- LaTiP2 (R-3m): PET-MAD-S 1.6 (machine-learned potential) shear modulus (VRH average) 64.16 GPa, modulus of elasticity (Hill average) 155.6 GPa, elastic stiffness constant C11 163.6 GPa, elastic stiffness constant C12 41.83 GPa, elastic stiffness constant C13 59.22 GPa, elastic stiffness constant C33 166.5 GPa
- Nb10W (C2/m): MACE-MPA-0 (machine-learned potential) shear modulus (VRH average) 31.17 GPa, modulus of elasticity (Hill average) 88.52 GPa, Poisson's ratio from the Hill-averaged bulk and shear moduli 0.420, aggregate compressional wave velocity VP 4.917 km/s, polycrystalline shear wave velocity 1.829 km/s, elastic Debye temperature θD 235.7 K
- C3NbTa3W2 (P3m1), ordered P3m1 structure with 12% unlike-atom pairs: PET-OMAD-S (machine-learned potential) shear modulus (VRH average) 106.8 GPa, modulus of elasticity (Hill average) 280.3 GPa, elastic stiffness constant C11 427.3 GPa, elastic stiffness constant C12 137.9 GPa, elastic stiffness constant C13 168.6 GPa, elastic stiffness constant C33 436.8 GPa
- AsBaO3 (Fm-3m): SevenNet-l3i5 (machine-learned potential) shear modulus (VRH average) 53.79 GPa, modulus of elasticity (Hill average) 140.2 GPa, Poisson's ratio from the Hill-averaged bulk and shear moduli 0.303, aggregate compressional wave velocity VP 5.499 km/s, polycrystalline shear wave velocity 2.921 km/s, elastic Debye temperature θD 406.1 K
- H4I3NSn (R3): MACE-MPA-0 (machine-learned potential) shear modulus (VRH average) 3.87 GPa, modulus of elasticity (Hill average) 10.20 GPa, elastic stiffness constant C11 17.72 GPa, elastic stiffness constant C12 10.88 GPa, elastic stiffness constant C13 4.95 GPa, elastic stiffness constant C33 11.82 GPa
- Zr3V3Ir2 (Pmm2): PET-MAD-S 1.6 (machine-learned potential) shear modulus (VRH average) 47.58 GPa, modulus of elasticity (Hill average) 129.2 GPa, Poisson's ratio from the Hill-averaged bulk and shear moduli 0.358, aggregate compressional wave velocity VP 4.619 km/s, polycrystalline shear wave velocity 2.175 km/s, elastic Debye temperature θD 284.9 K
- AlIrSrTi (F-43m): GGA-PBEsol shear modulus (VRH average) 11.64 GPa, modulus of elasticity (Hill average) 33.78 GPa, elastic stiffness constant C11 168.9 GPa, elastic stiffness constant C12 88.45 GPa, elastic stiffness constant C44 3.30 GPa
- GaIn5P3Sb3 (Pmm2): SevenNet-l3i5 (machine-learned potential) shear modulus (VRH average) 21.19 GPa, modulus of elasticity (Hill average) 54.86 GPa, Poisson's ratio from the Hill-averaged bulk and shear moduli 0.294, Vickers hardness HV from an empirical formula 3.200 GPa, aggregate compressional wave velocity VP 3.792 km/s, polycrystalline shear wave velocity 2.048 km/s
- AgCu2Sb (P4/mmm): PET-OMat-S (machine-learned potential) shear modulus (VRH average) 23.76 GPa, modulus of elasticity (Hill average) 65.77 GPa, elastic stiffness constant C11 133.6 GPa, elastic stiffness constant C12 75.84 GPa, elastic stiffness constant C13 78.57 GPa, elastic stiffness constant C33 118.3 GPa
- HfIr6Sn (P4/mmm): PET-OMat-S (machine-learned potential) shear modulus (VRH average) 131.9 GPa, modulus of elasticity (Hill average) 335.9 GPa, elastic stiffness constant C11 375.4 GPa, elastic stiffness constant C12 188.4 GPa, elastic stiffness constant C13 182.8 GPa, elastic stiffness constant C33 361.9 GPa
- LuScZr6 (P-6m2): PET-OMat-S (machine-learned potential) shear modulus (VRH average) 44.98 GPa, modulus of elasticity (Hill average) 113.3 GPa, elastic stiffness constant C11 141.7 GPa, elastic stiffness constant C12 38.95 GPa, elastic stiffness constant C13 47.74 GPa, elastic stiffness constant C33 153.8 GPa
- CsN2V (Fd-3m): r²SCAN shear modulus (VRH average) 49.68 GPa, modulus of elasticity (Hill average) 130.4 GPa, elastic stiffness constant C11 160.8 GPa, elastic stiffness constant C12 92.84 GPa, elastic stiffness constant C44 64.06 GPa
- B2Nb (P63/mmc), in the unit cell of WB2: HSE (remark: doubtful) shear modulus (VRH average) 271.2 GPa, modulus of elasticity (Hill average) 657.0 GPa, elastic stiffness constant C11 659.9 GPa, elastic stiffness constant C12 170.1 GPa, Poisson's ratio from the Hill-averaged bulk and shear moduli 0.211, aggregate compressional wave velocity VP 10.29 km/s; vs measured: unstrained B2Nb (P6/mmm): Young's modulus = 637 GPa (298 K)
- ordered Si2Se2.5S0.5 (C2/m): MACE-MPA-0 (machine-learned potential) (remark: doubtful: it relaxed to a cell whose proportions differ from the given one's by over 8%) shear modulus (VRH average) 21.21 GPa, modulus of elasticity (Hill average) 51.87 GPa, Poisson's ratio from the Hill-averaged bulk and shear moduli 0.223, aggregate compressional wave velocity VP 3.797 km/s, polycrystalline shear wave velocity 2.268 km/s, elastic Debye temperature θD 267.9 K
- Ge7Si (P-43m): MACE-MPA-0 (machine-learned potential) shear modulus (VRH average) 43.23 GPa, modulus of elasticity (Hill average) 108.8 GPa, elastic stiffness constant C11 115.6 GPa, elastic stiffness constant C12 55.09 GPa, elastic stiffness constant C44 54.90 GPa, Poisson's ratio from the Hill-averaged bulk and shear moduli 0.259
- Xe (Fm-3m): SevenNet-l3i5+D3(BJ) (machine-learned potential) shear modulus (VRH average) 0.95 GPa, modulus of elasticity (Hill average) 2.71 GPa, elastic stiffness constant C11 7.28 GPa, elastic stiffness constant C12 6.30 GPa, elastic stiffness constant C44 1.46 GPa, Poisson's ratio from the Hill-averaged bulk and shear moduli 0.432